crystal; symmetry; system; theory; remark; D(E) averaged from about 0.2 eV below to about 0.2 eV above EF [states/eV per atom]
Ag₂InMg₂; -; (100) film, ≈8-Å-thick layer with the outermost Ag substituted by Cu, indices in the ordered crystal's lattice basis; r²SCAN; doubtful; 0.356
tetragonal NbRh; No. 123; (101) surface, film 4.6 angstroms in thickness; LDA; doubtful: the cells may differ in a second way, such as a distortion that only some of them made, so their differences needn't come from the stated change; 1.291
orthorhombic titanium monosilicide; No. 65; (010) surface, film 12.4 angstroms in thickness; r2SCAN+rVV10; -; 0.637
cubic AcO₆OsRb₂; No. 225; (110) surface, film 6.1 angstroms in thickness; HSE06; -; 0.420